First-principles data

With r2SCAN, against HSE06's band edges, we obtain for a phosphorus-on-sulfur substitution in Sc2SeS2 (No. 71) a defect donor level below the conduction band edge of 1.52 eV, a distance of the deepest charge transition level from the closer band edge of 0.62 eV, an acceptor ionisation energy (E_A − E_V) of 0.62 eV, a classical capture barrier height in the configuration coordinate diagram of 0.60 eV and a peak position of the acceptor luminescence band of 1.05 eV.
Calculations on a nitrogen-on-oxygen substitution in Ta2SnO6 (No. 62) with r2SCAN, against HSE06's band edges yield a defect donor level below the conduction band edge of 1.99 eV, an acceptor ionisation energy (E_A − E_V) of 0.88 eV and a depth of the deepest nitrogen defect level of 0.88 eV.
Calculations on interstitial H in ZnAl2GeAs4 (I-42m) with r2SCAN+rVV10, against HSE06's band edges yield a defect donor level below the conduction band edge of 0.67 eV, an acceptor ionisation energy (E_A − E_V) of 0.94 eV, a distance of the deepest charge transition level from the closer band edge of 0.67 eV and a ΔE_form(H_i, q = +1) at the VBM of 1.00 eV.
Calculations on a nitrogen-on-oxygen substitution in RaSiO3 (No. 15) with r2SCAN, against HSE06's band edges yield a defect donor level below the conduction band edge of 5.44 eV, an acceptor ionisation energy (E_A − E_V) of 2.37 eV and a depth of the deepest nitrogen defect level of 2.37 eV.
With r2SCAN, against HSE06's band edges, we obtain for a phosphorus-on-sulfur substitution in GaY3S6 (No. 36) a defect donor level below the conduction band edge of 1.91 eV, a dopant acceptor ionization energy E_A − E_V of 1.18 eV and a distance of the deepest charge transition level from the closer band edge of 1.18 eV.
Calculations on ruthenium in an interstitial position in monoclinic Mo2HfO8 (No. 15) with r2SCAN, against HSE06's band edges yield a defect donor level below the conduction band edge of 0.68 eV, a distance of the deepest charge transition level from the closer band edge of 2.06 eV and an acceptor ionisation energy (E_A − E_V) of 3.87 eV.
Calculations on fluorine in an interstitial position in Al2GeO5 (No. 9) with r2SCAN, against HSE06's band edges yield a defect donor level below the conduction band edge of 3.52 eV, an acceptor ionisation energy (E_A − E_V) of 2.51 eV and a distance of the deepest charge transition level from the closer band edge of 2.51 eV.
With r2SCAN, against HSE06's band edges, we obtain for a nickel-on-copper substitution in CuLi5S3 (No. 119) a defect donor level below the conduction band edge of 2.29 eV, an acceptor ionisation energy (E_A − E_V) of 2.59 eV, a distance of the deepest charge transition level from the closer band edge of 1.11 eV, a peak position of the acceptor luminescence band of 1.95 eV and a classical capture barrier height in the configuration coordinate diagram of 2.76 eV.
Calculations on interstitial H in NbTeSeI2 (P-1) with r2SCAN+rVV10, against HSE06's band edges yield a defect donor level below the conduction band edge of 1.10 eV, an acceptor ionisation energy (E_A − E_V) of 0.71 eV and a distance of the deepest charge transition level from the closer band edge of 0.71 eV.
Calculations on a phosphorus-on-sulfur substitution in CdTl2SiS4 (No. 121) with r2SCAN, against HSE06's band edges yield a defect donor level below the conduction band edge of 0.96 eV, a dopant acceptor ionization energy E_A − E_V of 0.86 eV and a distance of the deepest charge transition level from the closer band edge of 0.81 eV.
Calculations on hydrogen in an interstitial position in BiTl2RbSe3 (No. 198) with r2SCAN+rVV10, against HSE06's band edges yield a defect donor level below the conduction band edge of 0.71 eV, an acceptor ionisation energy (E_A − E_V) of 1.06 eV and a distance of the deepest charge transition level from the closer band edge of 0.71 eV.
Calculations on a nitrogen-on-oxygen substitution in ordered Mg0.25Cd0.5Zn0.25O (No. 74) with r2SCAN, against HSE06's band edges yield a defect donor level below the conduction band edge of 0.99 eV, a distance of the deepest charge transition level from the closer band edge of 0.93 eV and a dopant acceptor ionization energy E_A − E_V of 1.33 eV.
With r2SCAN, against HSE06's band edges, we obtain for a phosphorus-on-sulfur substitution in Al2HgLi2S5 (No. 5) a defect donor level below the conduction band edge of 1.96 eV, an acceptor ionisation energy (E_A − E_V) of 2.01 eV, a distance of the deepest charge transition level from the closer band edge of 1.51 eV, a peak position of the acceptor luminescence band of 1.47 eV and a classical capture barrier height in the configuration coordinate diagram of 0.98 eV.
Calculations on hydrogen in an interstitial position in Be2Zn2MgTe5 (No. 5) with r2SCAN, against HSE06's band edges yield a defect donor level below the conduction band edge of 1.98 eV, an acceptor ionisation energy (E_A − E_V) of 0.93 eV, a distance of the deepest charge transition level from the closer band edge of 0.93 eV and a ΔE_form(H_i, q = +1) at the VBM of 1.08 eV.
Calculations on fluorine in an interstitial position in TaGaO4 (No. 60) with r2SCAN, against HSE06's band edges yield a defect donor level below the conduction band edge of 2.24 eV, an acceptor ionisation energy (E_A − E_V) of 2.39 eV and a distance of the deepest charge transition level from the closer band edge of 2.24 eV.
With r2SCAN, against HSE06's band edges, we obtain for a nitrogen-on-oxygen substitution in GaY3O6 (No. 36) a defect donor level below the conduction band edge of 3.73 eV, a dopant acceptor ionization energy E_A − E_V of 2.04 eV and a distance of the deepest charge transition level from the closer band edge of 2.04 eV.
With r2SCAN+rVV10, against HSE06's band edges, we obtain for hydrogen in an interstitial position in AlSiTe3 (No. 148) (remark: relaxed again to a volume 8% larger than its try's) a defect donor level below the conduction band edge of 0.98 eV, an acceptor ionisation energy (E_A − E_V) of 0.82 eV, a distance of the deepest charge transition level from the closer band edge of 0.82 eV and a ΔE_form(H_i, q = +1) at the VBM of 0.84 eV.
Calculations on hydrogen in an interstitial position in ordered Li3Sb0.5As0.5 (No. 141) with r2SCAN, against HSE06's band edges yield a defect donor level below the conduction band edge of 0.87 eV, an acceptor ionisation energy (E_A − E_V) of 0.51 eV, a distance of the deepest charge transition level from the closer band edge of 0.51 eV and a formation energy of H_i⁺ at the VBM relative to H2 gas of 1.07 eV.
Calculations on ruthenium in an interstitial position in AlLaSrGeO6 (No. 129) with r2SCAN, against HSE06's band edges yield a defect donor level below the conduction band edge of 2.39 eV and a distance of the deepest charge transition level from the closer band edge of 2.39 eV.
Calculations on a palladium-on-silver substitution in AgSbS2 (No. 62) with r2SCAN+rVV10, against HSE06's band edges yield a defect donor level below the conduction band edge of 1.07 eV, an acceptor ionisation energy (E_A − E_V) of 0.76 eV, a distance of the deepest charge transition level from the closer band edge of 0.44 eV, a peak position of the acceptor luminescence band of 0.51 eV and a classical capture barrier height in the configuration coordinate diagram of 0.26 eV.
With r2SCAN+rVV10, against HSE06's band edges, we obtain for an antimony-on-tellurium substitution in GaTeCl (No. 58) a defect donor level below the conduction band edge of 2.44 eV, a dopant acceptor ionization energy E_A − E_V of 0.99 eV and a distance of the deepest charge transition level from the closer band edge of 0.99 eV.
With r2SCAN, against HSE06's band edges, we obtain for a nitrogen-on-oxygen substitution in InY3O5S (No. 160) a defect donor level below the conduction band edge of 1.85 eV, an acceptor ionisation energy (E_A − E_V) of 1.42 eV and a depth of the deepest nitrogen defect level of 1.20 eV.
Calculations on a technetium-on-lutetium substitution in WLu2O6 (No. 13) with r2SCAN, against HSE06's band edges yield a defect donor level below the conduction band edge of 1.30 eV, an acceptor ionisation energy (E_A − E_V) of 3.67 eV and a distance of the deepest charge transition level from the closer band edge of 1.87 eV.
With r2SCAN, against HSE06's band edges, we obtain for a phosphorus-on-sulfur substitution in ScAuS2 (No. 166) a defect donor level below the conduction band edge of 1.81 eV, an acceptor ionisation energy (E_A − E_V) of 0.67 eV, a distance of the deepest charge transition level from the closer band edge of 0.67 eV, a peak position of the acceptor luminescence band of 1.15 eV and a classical capture barrier height in the configuration coordinate diagram of 0.96 eV.
Calculations on hydrogen in an interstitial position in Sn2TeBr2 (No. 166) with r2SCAN+rVV10, against HSE06's band edges yield a defect donor level below the conduction band edge of 1.12 eV, an acceptor ionisation energy (E_A − E_V) of 0.45 eV, a distance of the deepest charge transition level from the closer band edge of 0.45 eV and a ΔE_form(H_i, q = +1) at the VBM of 1.08 eV.
Calculations on hydrogen in an interstitial position in NbTeSeBr2 (No. 2) with r2SCAN+rVV10, against HSE06's band edges yield a defect donor level below the conduction band edge of 1.21 eV, an acceptor ionisation energy (E_A − E_V) of 0.71 eV, a distance of the deepest charge transition level from the closer band edge of 0.71 eV and a formation energy of H_i⁺ at the VBM relative to H2 gas of 1.33 eV.
With r2SCAN, against HSE06's band edges, we obtain for hydrogen in an interstitial position in CuSiAsS (No. 160) a defect donor level below the conduction band edge of 0.56 eV, an acceptor ionisation energy (E_A − E_V) of 0.44 eV, a distance of the deepest charge transition level from the closer band edge of 0.44 eV and a ΔE_form(H_i, q = +1) at the VBM of 1.43 eV.
With r2SCAN, against HSE06's band edges, we obtain for hydrogen in an interstitial position in PbSrSeIF (No. 129) a defect donor level below the conduction band edge of 0.79 eV, an acceptor ionisation energy (E_A − E_V) of 0.81 eV, a distance of the deepest charge transition level from the closer band edge of 0.79 eV and a ΔE_form(H_i, q = +1) at the VBM of 1.04 eV.
With r2SCAN, against HSE06's band edges, we obtain for hydrogen in an interstitial position in B2AsP (No. 122) a defect donor level below the conduction band edge of 0.79 eV, an acceptor ionisation energy (E_A − E_V) of 1.08 eV, a distance of the deepest charge transition level from the closer band edge of 0.79 eV and a ΔE_form(H_i, q = +1) at the VBM of 2.31 eV.
Calculations on hydrogen in an interstitial position in CdGeI4 (No. 164) with r2SCAN+rVV10, against HSE06's band edges yield a defect donor level below the conduction band edge of 1.50 eV, an acceptor ionisation energy (E_A − E_V) of 1.16 eV, a distance of the deepest charge transition level from the closer band edge of 1.16 eV and a ΔE_form(H_i, q = +1) at the VBM of 0.73 eV.
Calculations on hydrogen in an interstitial position in ordered GeSe0.5S0.5 (No. 31) with r2SCAN+rVV10, against HSE06's band edges yield a defect donor level below the conduction band edge of 0.66 eV, an acceptor ionisation energy (E_A − E_V) of 0.85 eV, a distance of the deepest charge transition level from the closer band edge of 0.66 eV and a ΔE_form(H_i, q = +1) at the VBM of 0.64 eV.
With r2SCAN, against HSE06's band edges, we obtain for hydrogen in an interstitial position in Be7HgTe8 (No. 1) a defect donor level below the conduction band edge of 1.76 eV, a distance of the deepest charge transition level from the closer band edge of 0.68 eV, an acceptor ionisation energy (E_A − E_V) of 0.68 eV and a ΔE_form(H_i, q = +1) at the VBM of 1.40 eV.